First-principles data

With PET-MAD-S 1.6 (machine-learned potential), we obtain for a neutral molybdenum monovacancy in TiMoN2 (space group P-3m1, trigonal) (36-atom cell, μ_i = μ_i(pure element)) a formation energy of 0.4 eV. With PBEsol, we obtain for a neutral Pt vacancy (site 1 of 2) in CoPt2Ni (space group P2/m) (32-atom cell, from the pure elements) a formation energy of 2.2 eV. With MACE-MPA-0 (machine-learned potential), we obtain for a neutral phosphorus-on-arsenic antisite in In4PAsSb2 (space group R3m, rhombohedral) (32-atom cell, μ_i = μ_i(pure element)) a formation energy of 0.1 eV. With PET-OMat-S+D3(BJ) (machine-learned potential), we obtain for a neutral sulfur monovacancy in MoSSe (space group P-6m2, hexagonal) (24-atom cell, μ_i = μ_i(pure element)) a formation energy of 3.5 eV. With LDA, we obtain for a neutral gallium monovacancy in wurtzite GaN (space group P63mc, hexagonal) (in the gallium-rich limit, using a cell of 36 atoms) (remark: doubtful: it includes the strain energy of another functional's geometry) a formation energy of 8.3 eV. Calculations on a neutral boron interstitial in rutile-type RuO2 (in the ruthenium-rich limit, using a cell of 24 atoms) with PBEsol yield a formation energy of -1.4 eV. Calculations on a neutral tin monovacancy (site 1 of 2) in Sn2Si3C5 (space group Cm, monoclinic) (30-atom cell, μ_i = μ_i(pure element)) with SevenNet-0 (machine-learned potential) yield a formation energy of 5.3 eV. With SevenNet-l3i5 (machine-learned potential), we obtain for a neutral S vacancy (site 3 of 3) in Zn5S3Se2 (space group Cm) (30-atom cell, from the pure elements) a formation energy of 3.9 eV. Calculations on a neutral selenium monovacancy (site 1 of 4) in Nb3MoS4Se4 (space group Pm, monoclinic) (24-atom cell, μ_i = μ_i(pure element)) with PBE+D3(BJ) yield a formation energy of 2.8 eV. With PBE, we obtain for a neutral carbon monovacancy in TaWC (space group P3m1, trigonal) (27-atom cell, μ_i = μ_i(pure element)) a formation energy of 2.0 eV. With LDA, we obtain for a neutral Mo vacancy (next to 3 S and 3 Se) in Mo2S2SeTe (space group P3m1) (24-atom cell, from the pure elements) (remark: doubtful: it includes the strain energy of another functional's geometry) a formation energy of 5.8 eV. With PBEsol, we obtain for a neutral fluorine interstitial in MgZnSi2O6 (space group R3, rhombohedral) (40-atom cell, μ_i = μ_i(pure element)) a formation energy of 2.1 eV. Calculations on a neutral O vacancy (site 2 of 3) in Na4SnO3 (space group P1) (32-atom cell, from the pure elements) with PBEsol yield a formation energy of 4.3 eV. Calculations on a neutral zinc-on-magnesium antisite (site 3 of 3) in Mg2ZnO3 (space group P2/m, monoclinic) (48-atom cell, μ_i = μ_i(pure element)) with SevenNet-0 (machine-learned potential) yield a formation energy of 2.8 eV. With PBE, we obtain for a neutral copper interstitial in CdZnO2 (space group P-4m2, tetragonal) (32-atom cell, μ_i = μ_i(pure element)) a formation energy of 1.6 eV. Calculations on a neutral Pt vacancy (next to 4 Au and 8 Pt) in Pt5Au3 (space group I4/mmm) (32-atom cell, Au-rich) with PET-MAD-S 1.6 (machine-learned potential) yield a formation energy of 1.4 eV.